| formula | symmetry | case | method | remark | result |
|---|---|---|---|---|---|
| a free-standing (111) film of 5 cation layers cut from cubic (Fm-3m) HfO2 | - | at -1.5% biaxial strain, bare, held to its symmetry | r2SCAN+rVV10 | not checked against measurements | normal stress along the film's 7.02 Å in-plane cell edge for bulk material under identical strain (compression negative) -5.31 GPa; in-plane normal stress of the equally strained bulk transverse to the 7.02 Å lattice vector (positive in tension) -5.34 GPa; unsigned in-plane shear stress of the strain-matched bulk in the direction of the 7.02 Å cell edge 0.02 GPa |
| phosphosilicate glass (PSG) with P:Si = 1:8 (Si32P4O74 model) | - | reaction P-O + H2O → P-OH + H-O of one molecule with one P-O bond, one typical site, bond length 1.54 Å, attacked P bound to 4 O, leaving O bound to 1 P and 1 Si with a bond angle of 157°, in the transition state | r2SCAN+rVV10 | the glass is a bond-switching model; the highest of 2 saddles; the H passes by way of another atom; a higher saddle may lie on the way | imaginary-mode wavenumber with the rest of the host held rigid 921 cm-1; P···O separation of the attacked centre and the leaving atom 2.12 Å; P–O_mol distance at the attacked P 1.57 Å; O(molecule)–H(transferred) distance 2.81 Å; d(O_leaving–H_transferred) 1.26 Å |
| bare, unpassivated (110) RuAl | - | C atom (in C2CoNO3; bonded to O and Co, and to 2 Ru and Al of the surface) of reacted Co(CO)3(NO) (split into C2CoNO3 (on Al and Ru) and CO (on Ru)), areal coverage of 1.00 per square nanometer | r2SCAN+rVV10 | other products may be lower | carbon–oxygen bond length 1.22 Å; carbon–cobalt bond length 1.92 Å; shortest C–Ru_surf bond distance 1.97 Å; largest C(adsorbate)–Ru(surface) bond distance 2.44 Å; length of the C-Al bond to the substrate 2.35 Å; height z (z = 0 at the top heavy atom of the adsorbate-free surface) 1.6 Å |
| 4H-CSi | P6_3mc, no. 186 | F-P pair (F_C–P_Si), 4H polytype, charge +1, spin 1/2, on the hexagonal site of Si and the quasi-cubic site of C, about C1 symmetry, nucleus: Si with 4 C at 1.88 to 1.90 Å, 2.96 Å from the atom with the most spin | PBEsol on HSE06 geometries | - | net unpaired spin inside the atomic Voronoi polyhedron 0.026 electrons |
| Σ3 (111)[1-10] symmetric tilt grain boundary in fcc Ir | - | uniaxial tensile strain along the GB normal, no Poisson contraction, 0 K, 12-site bicrystal, narrowest width 2.7 Å, GB separation 13 Å, cutoff energy 450 eV | RPBE | not checked against measurements; usually a few % past an instability | ideal strength in tension, taken as the highest normal stress 42.3 GPa |
| sandwich of non-crystalline HfO2 between TiN(001) slabs (oxygen content raised by 5.2 atoms per nm²) | - | Hf atom (bonded to 7 O at 2.04 to 2.27 Å; bonded to the added O; 3.2 Å into the amorphous HfO2 from the electrode's outer plane) at interstitial O (1.5 Å into the amorphous HfO2 from the electrode's outer plane) in a stack | LAK ΔSCF on r2SCAN geometries | atoms' shifts narrowly missed their lab check; one small model of the interface; the stack has a lower, rebuilt form; includes a wider rearrangement of the stack; atoms move off their sites; the oxide's binding energies are probably too high | Hf 4f binding energy relative to gas-phase HfF4 (solid referenced to the Fermi level, gas to the vacuum level) -8.90 eV |
| vacuum-separated ZrO2 (100) slab containing 6 cation planes and constructed from the non-centrosymmetric orthorhombic structure (space group Pca2_1) | - | polar c axis, 1 × (3 O → 2 N) per 26 Å² cell on each surface | LDA on r2SCAN+rVV10 geometries | not checked against measurements | surface energy (mean of both faces, relative to the crystal and free NH3 and H2O at 0 K) 5.22 J/m²; energy measured from bulk monoclinic (P21/c) and reservoirs of free NH3 and H2O at 0 K 1438.7 meV per cation; bulk energy difference ΔE, parent phase minus monoclinic (P21/c) phase 40.1 meV per cation; energy of the substituted film plus released H2O minus that of the bare film plus consumed NH3, per 3 O replaced by 2 N 5.601 eV; absolute vacuum-level difference between the two surfaces 0.04 eV |
| (110) surface of NiAl with 1.1 terrace Cl per nm² | - | etch step *AlCl + *Cl → AlCl2(g) (the Al is an adatom, and takes Cl from the terrace), 0.92 nm² supercell | rev-vdW-DF2//r2SCAN+rVV10 | not checked against measurements | reaction energy with the products still adsorbed -0.43 eV |